Task: estimate the r²SCAN's harmonic phonons, and in part a learned potential's expansion of a structure that it relaxed and DFT didn't result for Na4MgSi2Se6 (space group C2, #5).
Answer: band-gap ZPR with r2SCAN phonons -274 meV, zero-point plus thermal band-gap renormalisation at room temperature (r²SCAN phonons) -492 meV and slope of Eg(T) near 300 K with phonons from r2SCAN -1.095 meV/K